At the r²SCAN+U level, CoNbF6 (cobalt niobium fluoride) (No. 14) shows a maximum magnetic moment on an individual atom of 2.61 μ_B, a J_s of 0.00 T and an energy advantage of parallel spin alignment over the best alternative arrangement of -2 meV per magnetic atom.

According to r²SCAN+U, MnScTiO5 (manganese scandium titanium oxide) (No. 2) has a maximum magnetic moment on an individual atom of 3.31 μ_B, a J_s of 0.00 T and an energy advantage of parallel spin alignment over the best alternative arrangement of -3 meV per magnetic atom.

According to r²SCAN+rVV10, Mn2C (manganese carbide) (No. 58) has a maximum magnetic moment on an individual atom of 2.51 μ_B, a J_s of 1.95 T, a Fermi-level spin polarization magnitude of 13 % and an energy advantage of parallel spin alignment over the best alternative arrangement of 86.9 meV per magnetic atom.

According to r²SCAN, Cs3Cu2Br9 (cesium copper bromide) (No. 167) has a maximum magnetic moment on an individual atom of 0.67 μ_B, a J_s of 0.00 T and an energy advantage of parallel spin alignment over the best alternative arrangement of -25 meV per magnetic atom.

At the r²SCAN level, Pd2InF7 (palladium indium fluoride) (No. 2) shows a maximum magnetic moment on an individual atom of 1.39 μ_B, a J_s of 0.00 T and an energy advantage of parallel spin alignment over the best alternative arrangement of -41 meV per magnetic atom.

According to r²SCAN+rVV10, Zn2TiTe4 (zinc titanium telluride) (No. 143) (remark: the magnetic order is undecided) has a maximum magnetic moment on an individual atom of 0.06 μ_B, a J_s of 0.00 T, a Fermi-level spin polarization magnitude of 6 % and an energy advantage of parallel spin alignment over the best alternative arrangement of 0.0 meV per magnetic atom.

At the r²SCAN level, Cr2GaGe (chromium gallium germanide) (No. 129) (remark: the magnetic order is undecided) shows a maximum magnetic moment on an individual atom of 2.68 μ_B, a J_s of 0.61 T and a Fermi-level spin polarization magnitude of 48 %.

According to r²SCAN+U+rVV10, SnCrSeO4 (No. 1) has a maximum magnetic moment on an individual atom of 2.46 μ_B, a J_s of 0.03 T, a Fermi-level spin polarization magnitude of 54 % and an energy advantage of parallel spin alignment over the best alternative arrangement of -24 meV per magnetic atom.